First-principles data

homogeneous gas-phase protolytic reaction between PtCl2(CO)2 and CH3OH producing Pt(CH3O)Cl(CO)2 and HCl by ωB97M-V//ωB97X-D3(BJ) (remark: this method missed its lab check on transition metals' reaction enthalpies) => molar reaction enthalpy Δ_rH at T = 298 K 74.9 kJ/mol, Gibbs free energy change for the reaction at 100 °C and 1 bar 82.9 kJ/mol, Gibbs free energy change for the reaction at 200 °C and 1 bar 85.1 kJ/mol, Gibbs free energy change for the reaction at 300 °C and 1 bar 87.1 kJ/mol, Gibbs free energy change for the reaction at 400 °C and 1 bar 89.1 kJ/mol
bare Si(100), with buckled dimers (p(2×2)), reaction SiCl4 → SiCl3* + Cl* (dissociative adsorption), simulation cell of area 1.18 nm² by r2SCAN+rVV10 => length of the new Si-Si bond in the product 2.32 Å, post-reaction bond distance R(Cl-Si) of the newly formed bond 2.08 Å
clean monoclinic WO3(001), ordered monolayer of the thiol C18H38S (R-SH → RS* + H*, R = octadecyl, H* on a surface anion), areal density 1.84 nm⁻², 1-molecule supercell by optB88-vdW on rev-vdW-DF2 geometries (remark: this kind of calculation missed its lab check; such changes were mostly too negative; protons moved, so the layer isn't quite the equation's product) => work function shift relative to the uncoated surface, from the vacuum potential step in the absence of band bending -1.20 eV
a-InGaZnO4 (low density, 4.75 g/cc), Ga atom (neighbours O at 1.81, 1.86, 1.86 and 1.88 Å; nearest metal Ga at 3.12 Å), defect-free, melt-quenched sample 1 by HSE06 ΔSCF on r2SCAN geometries (remark: not checked against measurements; a learned potential made the glass) => Ga 2p core-level binding energy shift relative to the Ga average in the defect-free film 0.00 eV
gaseous IrMe⁻, doublet, anion of: methyliridium by ωB97X-D3(BJ) => Hirshfeld charge q(Ir) -0.65 e, total Hirshfeld charge of the methyl group -0.35 e, Ir Hirshfeld spin population 1.01, Hirshfeld spin population on CH₃ -0.01
O-doped wurtzite Al0.75Sc0.25N with O on 6.25% of anion sites and charge-compensating vacancies on 2.08% of cation sites, (0001) epitaxial film, +2% biaxial strain, alloy modeled by one Al35Sc12N45O3 SQS by r2SCAN+rVV10 => effective number of nearest neighbors of O 2.7, mean bond length of oxygen atoms 1.881 Å
beta-Si3N4 (0001) surface, 6.0 NH2/nm² + 6.0 NH/nm², reaction N-H* + SiH2I2 → N-SiH2I* + HI (first ligand exchange), surface supercell of 1.50 nm² by transition-state theory on ωB97M-V//r2SCAN+rVV10 with a CCSD(T) cluster correction (remark: r2SCAN+rVV10 missed its lab check on barriers; the products lie above the transition state) => log10 of the rate coefficient in s⁻¹ for crossing the barrier out of the adsorbed state at 300 °C 10.2, log10 of the rate coefficient in s⁻¹ for crossing the barrier out of the adsorbed state at 400 °C 10.5
substitutional Mn on Si sites at the (110) twin boundary of MnP-type NiSi, 0.68 nm² per solute atom by RPBE (remark: not checked against measurements; the fracture surfaces are metastable) => Rice-Wang embrittlement energy per solute atom, signed negative for embrittlers and positive for cohesion enhancers, solute at its lowest-energy site on either fracture surface -0.09 eV
Zn and Zr co-doped wurtzite AlN (16.7% and 16.7% of cation sites, respectively), σ = 0, Al32Zn8Zr8N48 SQS (one configuration), homogeneous P reversal, wurtzite → h-BN-like → inverted wurtzite by DFT (LDA) (remark: not checked against measurements) => transition-state energy for polarization switching, relative to the initial polar state 134.3 meV per formula unit, energy offset of the reversed-polarization state from the starting state, without dopant migration -8.4 meV per formula unit, ½ΔP on switching, c-axis component 119.3 μC cm⁻²
cubic cobalt monosilicide (#198), slip by [100] on (001), d = 1.28 Å between the atomic planes on either side of the cut by RPBE on r2SCAN geometries (remark: not checked against measurements) => unstable stacking fault energy γ_usf with relaxation only normal to the slip plane 2017 mJ/m²
free-standing h-BN monolayer with one B vacancy and one Cr adatom, at 6% biaxial tensile strain by RPBE on r2SCAN+rVV10 geometries (remark: the same calculation in r2SCAN+rVV10 missed its lab check) => depth of the deepest binding site below the free-atom energy (positive if bound) 8.83 eV, E_TS − E_free atom for penetration through the sheet -8.44 eV, energy relative to an adatom on the pristine sheet at its deepest site -8.89 eV, energy change from an adatom on the pristine sheet to the transition state for crossing the sheet -8.50 eV
3-layer stack of BN in Ab Ca Ab stacking, stacking read from the bottom up, capitals denote anions, perpendicular displacement field D/ε0, positive from bottom to top, ions clamped, steps taken as upper minus lower vacuum with the bare field's potential drop subtracted by rev-vdW-DF2 (remark: not checked against measurements) => Δφ (D/ε_0 = 2 V/nm) 1257.1 mV
wurtzite AlN with Zn on 8.33% of the cation sites and Zr on 8.33% of the cation sites, (0001) film at +1% biaxial strain, one quasi-random Al40Zn4Zr4N48 cell by DFT (LDA) (remark: not checked against measurements) => a 3.178 Å, c lattice parameter 4.933 Å
3C-carborundum (#216), carbon-site sulfur, net charge +2 e by DFT-HSE06 => radial distance R of the 4 nearest Si atoms from S 2.17 Å, stretching force constant between sulfur and each of its 4 nearest silicon atoms 9.2 eV/Å²
non-crystalline In–Ga–Zn oxide with [In]:[Ga]:[Zn] = 5:1:6, In atom (bonded to 5 O; to 6 O without the defect; 2.78 Å from the defect) at an O vacancy (charge +2; the missing O was bonded to 4 In; nearest metals In at 1.8 Å, In at 2.2 Å, In at 2.2 Å, In at 2.8 Å and In at 3.6 Å) by HSE06 on r2SCAN geometries (remark: such values missed their lab check, which had only other elements; a learned potential made the glass; includes a lasting rearrangement of the glass) => ¹¹⁵In NQCC (C_Q) 259 MHz
Nb2O5 (amorphous), one H2 molecule, in the ring of 6 Nb and 6 O forming one cell's limiting constriction, whose centre lies 2.01 Å from the nearest atom of the undistorted network, shortest contact 2.27 Å for H···O by transition-state theory on r2SCAN+rVV10 (remark: not checked against measurements; a learned potential made the glass; bonds of the glass change; uncertain by an order of magnitude or more; a real film may be far more permeable) => log10 permeability coefficient (mol m⁻¹ s⁻¹ Pa⁻¹) for that cell at 25 °C, dilute gas -17.2, log10 permeability coefficient (mol m⁻¹ s⁻¹ Pa⁻¹) for that cell at 200 °C, dilute gas -15.6, log10 permeability coefficient (mol m⁻¹ s⁻¹ Pa⁻¹) for that cell at 400 °C, dilute gas -14.7
reaction AlF* + H* → Al* + HF* on Al-terminated γ-TiAl(110) by harmonic transition-state theory on r2SCAN+rVV10//rev-vdW-DF2 (remark: the same calculation in rev-vdW-DF2 missed its lab check on barriers; the saddle has no imaginary mode on a rigid slab; the slab's lower magnetic state isn't used) => log10 of the forward rate coefficient in s⁻¹ per surface site at 200 °C, for unit coverages of the reactants -18.0, log10 of the forward rate coefficient in s⁻¹ per surface site at 300 °C, for unit coverages of the reactants -12.5, log10 of the forward rate coefficient in s⁻¹ per surface site at 400 °C, for unit coverages of the reactants -8.6, log10 of the site-normalized backward rate constant in s⁻¹ at unit coverages, 300 °C 11.1
gaseous SiH3(StBu)⁻, doublet, anion of: (tert-butanethiolato)silane by ωB97X-D3(BJ) (remark: the ion is at best metastable) => max. bond angle H-Si-S 161 degrees
khatyrkite (copper dialuminide), aluminum-site indium by RPBE (remark: not checked against measurements) => V_rel 8.8 Å^3, formation energy sensitivity to equibiaxial tensile strain in the (001) plane, ∂E_form/∂ε -71 meV/%, formation energy change per unit tensile strain under [100] uniaxial stress -23 meV/%
sublimation 1/2 Hf2(NMe2)8(s) → HfC8H24N4(g), C2/c phase, molecular solid, 2 formula units in each primitive cell by r2SCAN+rVV10//rev-vdW-DF2 (remark: the same calculation in rev-vdW-DF2 missed its lab check on differences between like compounds) => sublimation energy at 0 K without ZPE 118.0 kJ/mol, ΔH_sub(298 K) 111.2 kJ/mol
electron-impact ion-pair formation from gas-phase MoCl5(OH) yielding MoCl5⁺ and OH⁻ by ωB97M-V//ωB97X-D3(BJ) (remark: not checked against measurements) => E_th (thermochemical, 0 K) 9.46 eV
Mo(110) (clean surface), Cl atom (bonded to 3 Mo of the surface; one of 2 alike) of the adsorbed product of the step TiCl3* → TiCl2* + Cl* (earlier: TiCl4 dissociates at its bond to Cl), 0.89 nm⁻² coverage by r2SCAN ΔSCF on r2SCAN+rVV10 geometries (remark: not checked against measurements; the product may have lower forms) => Cl 2p3/2 XPS chemical shift referenced to Cl bonded to Ti in the free TiCl4 molecule after addition of the adsorbate-free surface's work function -2.03 eV, Cl 2p3/2 initial-state shift vs. Ti-bound Cl in TiCl4(g), adsorbate-free surface work function added 0.60 eV, final-state contribution to the Cl 2p3/2 core-level shift relative to Cl bonded to Ti in gas-phase TiCl4, with the work function of the adsorbate-free surface added -2.63 eV
the gas-phase dissociation IrCp(C2Me2)(CO) → IrCp(C2Me2) + CO, C2Me2: 2-butyne by PBE0-D3(BJ)//ωB97X-D3(BJ) (remark: not checked against measurements) => BDE at 0 K 1.28 eV
substitutional Ga at the Ni site 0.2 Å below the Al/Ni-terminated NiAl(110) surface, Ga moves off-site on relaxation by rev-vdW-DF2 (remark: this method missed its lab check on pure metals) => incorporation energy of Ga in place of Ni (Ga supplied by gaseous GaH3 minus 3/2 H2, removed atom added to the ferromagnetic Ni crystal) -1.22 eV, segregation energy ΔE_seg referenced to a like site 4.2 Å beneath the surface (negative values favour this site) -1.65 eV